Simulation summary

When the second transition state in the aqueous cleavage of the Hf-O bond of Hf(OH)3-OAl(OH)2(H2O) (a cluster model of doped or mixed HfO2) by HF2⁻ (3 further explicit waters, etchant at 1 mol/L, a path on which the metal first binds the new group; at this point: Hf-F forms) is calculated with ωB97M-V/SMD//B3LYP-D4, the WBI(Hf–O_leaving) is 0.43 and the Wiberg bond order (WBO) of the forming hafnium–fluorine bond is 0.11.